First-principles data

formula & symmetry & case & functional & CBM depth below vacuum [eV] \\
\hline
monoclinic Hf3ZrSe8 & No. 12 & 2D sheet, 1 ML & PBE0@PBE & 4.33 \\